First-principles data

r2SCAN+rVV10, without spin-orbit coupling, over all directions run on Bi2HfO4S (P21/c) finished: electron effective mass m* = 0.28 m0
r2SCAN, without spin-orbit coupling, over all directions run on monoclinic AlGaO3 finished: electron effective mass m* = 0.36 m0
r2SCAN, without spin-orbit coupling run on orthorhombic GaZn2GeI3 (Pmm2) finished: electron effective mass m* = 0.21 m0
HSE06 with spin-orbit coupling where it matters, over all directions run on orthorhombic RuSiSe (Pmn2_1) finished: electron effective mass m* = 0.72 m0